DFT results

formula; system; theory; remark; result
amorphous gallium zinc oxide with an atomic Ga:Zn ratio of 5:1; "O atom (bonded to 2 Ga and 1 Zn; to 3 Ga and 1 Zn without the defect; 1.41 Å from the defect) at interstitial H (charge +1; as a hydroxyl; nearest metals Ga at 2.3 Å, Ga at 2.4 Å, Zn at 2.4 Å, Ga at 2.7 Å and Ga at 2.8 Å)"; LAK on r²SCAN geometries; "such values missed their lab check; a learned potential made the glass"; quadrupole coupling C_Q of ¹⁷O 2.23 MHz
a-In–Ga–Zn–O with cation ratio In:Ga:Zn = 4:2:3; "O atom (bonded to 1 In, 1 Ga and 2 Zn; 3.91 Å from the defect) at interstitial H (charge -1; as H on metal; nearest metals In at 1.8 Å, In at 2.0 Å, Ga at 2.8 Å, Zn at 3.3 Å and Zn at 3.4 Å)"; HSE06 on r²SCAN geometries; "such values missed their lab check; a learned potential made the glass; usually not the lowest form at this charge; includes a lasting rearrangement of the glass"; quadrupole coupling C_Q of ¹⁷O -1.95 MHz
amorphous form of Ga2O3; "O atom (bonded to 2 Ga; 3.01 Å from the defect) at an O vacancy holding one H (charge +1; as H on metal; the missing O was bonded to 4 Ga; nearest metals Ga at 1.8 Å, Ga at 2.1 Å, Ga at 2.2 Å, Ga at 2.3 Å and Ga at 3.4 Å)"; HSE06 on r²SCAN geometries; "such values missed their lab check; a learned potential made the glass"; quadrupole coupling C_Q of ¹⁷O -5.83 MHz
amorphous indium zinc oxide with an atomic In:Zn ratio of 2:1; "O atom (bonded to 3 In and 1 Zn; 3.30 Å from the defect) at an O vacancy holding two H (charge +2; as one H on metal and a hydroxyl; the missing O was bonded to 4 In; nearest metals In at 2.1 Å, In at 2.2 Å, In at 2.7 Å, In at 3.1 Å and In at 3.5 Å)"; r2SCAN meta-GGA; "such values missed their lab check; a learned potential made the glass"; "quadrupole coupling C_Q of ¹⁷O -1.50 MHz; field-gradient asymmetry η 0.72"